* inward diffusion of B at the stepped Rh(211) surface, 1.4 B atoms/nm², from its most stable site on the surface to that up to 2.15 Å deep: RPBE + harmonic transition-state theory on rescaled rev-vdW-DF2 geometries and vibrations (remark: not checked against measurements) log10 of the rate constant in s⁻¹ (200 °C) 2.3, log10 of the rate constant in s⁻¹ (300 °C) 4.2, log10 of the rate constant in s⁻¹ (400 °C) 5.5